Task: estimate the GGA-PBEsol result for a neutral missing Sr atom (12-fold site) in ZnSr$_{2}$Ba (P4mm) (32-atom supercell).
Answer: average DOS within approximately ±0.4 eV of the Fermi level 1.087 states/eV per atom

Task: estimate the r2SCAN+rVV10 result for Bi$_{3}$Se$_{4}$ (R$\bar{3}$m).
Answer: average DOS within approximately ±0.4 eV of the Fermi level 0.355 states/eV per atom

Task: estimate the WC result for Ga$_{4}$V$_{8}$BC$_{3}$ (R3m).
Answer: average DOS within approximately ±0.4 eV of the Fermi level 0.523 states/eV per atom

Task: estimate the GGA-PBEsol result for Ru2Si (Pnma).
Answer: average DOS within approximately ±0.4 eV of the Fermi level 0.781 states/eV per atom

Task: estimate the r2SCAN+rVV10 result for Fe substituting for Ti (site 2 of 2) in ZrTi4N2 (R-3m) (1 in 16).
Answer: average DOS within approximately ±0.4 eV of the Fermi level 0.764 states/eV per atom, spin polarization around the Fermi energy 3.08 %, net magnetic moment of the simulation cell (spin only) 0.830 μB and maximum local spin moment 2.886 μB

Task: estimate the GAM result for Cu2RhSe4 (P2/m).
Answer: average DOS within approximately ±0.4 eV of the Fermi level 0.521 states/eV per atom

Q: What does r²SCAN give for Nb-site Cr (site 1 of 2) in RhNb (Pmma) (substituted fraction x = 1/12)?
A: The average DOS within approximately ±0.4 eV of the Fermi level is 0.834 states/eV per atom, the spin polarization around the Fermi energy is -0.92 %, the net magnetic moment of the simulation cell (spin only) is 2.704 μB and the maximum local spin moment is 3.120 μB.

Task: estimate the HSE result for Li substituting for Cu (site 3 of 3) in Sr2Cu4AlGe3 (C222) (1 in 12).
Answer: average DOS within approximately ±0.4 eV of the Fermi level 0.365 states/eV per atom

Q: What does BLYP give for Fe$_{3}$Ti$_{2}$Sc (P4/mmm)?
A: The average DOS within approximately ±0.4 eV of the Fermi level is 0.731 states/eV per atom.

Task: estimate the LDA result for Al-site Ga (next to 8 Al, 2 Sc and 2 Ti) in Al$_{6}$TiSc (P4/mmm) (substituted fraction x = 1/24).
Answer: average DOS within approximately ±0.4 eV of the Fermi level 0.419 states/eV per atom

Q: What does r²SCAN give for Ta2SiGe3 (Amm2)?
A: The average DOS within approximately ±0.4 eV of the Fermi level is 0.263 states/eV per atom and the mixing energy relative to TaGe$_{2}$ and TaSi$_{2}$ in the I4/mmm structure is 15.74 meV/atom.

Q: What does r2SCAN+SOC give for the neutral He interstitial in Ir$_{12}$Hf$_{3}$Sc (P4/mmm) (32-atom supercell)?
A: The average DOS within approximately ±0.4 eV of the Fermi level is 0.692 states/eV per atom.

Task: estimate the LDA result for a neutral O interstitial in Mo$_{2}$CaO$_{4}$ (Cmcm) (42-atom supercell).
Answer: average DOS within approximately ±0.4 eV of the Fermi level 0.289 states/eV per atom

Task: estimate the r²SCAN result for a neutral Ge-on-Si antisite in ordered Zr$_{2}$Ge$_{0.5}$Si$_{0.5}$ (P4/mcc) (24-atom supercell).
Answer: average DOS within approximately ±0.4 eV of the Fermi level 0.511 states/eV per atom

Task: estimate the GGA-PBEsol result for Au$_{2}$Ti (I4/mmm).
Answer: average DOS within approximately ±0.4 eV of the Fermi level 0.689 states/eV per atom, spin polarization around the Fermi energy 19.13 % and maximum local spin moment 0.240 μB

Task: estimate the GGA-PBEsol result for a neutral missing S atom (next to 3 Cr and 1 Cu) in Cr$_{4}$ZnCuS$_{8}$ (I$\bar{4}$m2) (28-atom supercell).
Answer: average DOS within approximately ±0.4 eV of the Fermi level 0.267 states/eV per atom, spin polarization around the Fermi energy 83.13 %, net magnetic moment of the simulation cell (spin only) 23.96 μB and maximum local spin moment 2.841 μB

Task: estimate the GGA-PBEsol result for In-site vanadium in InNi$_{3}$ (P6$_{3}$/mmc) (doped with 25% vanadium) (remark: doubtful: the average over energy may be far from the value at the Fermi level itself, and can even change the other way).
Answer: average DOS within approximately ±0.4 eV of the Fermi level 1.082 states/eV per atom

Q: What does HISS give for W substituting for Sn in IrSn (P-3m1) (1 in 18)?
A: The average DOS within approximately ±0.4 eV of the Fermi level is 0.309 states/eV per atom.

Q: What does HSE give for Zr-site W (site 1 of 3) in Zr$_{10}$Si$_{7}$ (P$\bar{3}$1m) (substituted fraction x = 1/30)?
A: The average DOS within approximately ±0.4 eV of the Fermi level is 0.398 states/eV per atom.

Q: What does HSE give for a neutral H interstitial in TaCu3Zn2 (P4/mmm) (24-atom cell)?
A: The average DOS within approximately ±0.4 eV of the Fermi level is 0.280 states/eV per atom.

Q: What does HSE give for Nb-site La in L12 Ru$_{3}$Nb (Pm$\bar{3}$m) (substituted fraction x = 1/8)?
A: The average DOS within approximately ±0.4 eV of the Fermi level is 0.852 states/eV per atom.

Q: What does LDA give for Ge substituting for Ru in Ru2Al3 (I4/mmm) (1 in 10)?
A: The average DOS within approximately ±0.4 eV of the Fermi level is 0.319 states/eV per atom.

Q: What does HSE give for a neutral Ca vacancy in Ca2AuCu3Ge4 (P-4m2) (30-atom cell)?
A: The average DOS within approximately ±0.4 eV of the Fermi level is 0.358 states/eV per atom.

Q: What does LDA give for Sn-site Bi in Sn$_{3}$La$_{5}$O (P6$_{3}$/mcm) (substituted fraction x = 1/12)?
A: The average DOS within approximately ±0.4 eV of the Fermi level is 0.655 states/eV per atom.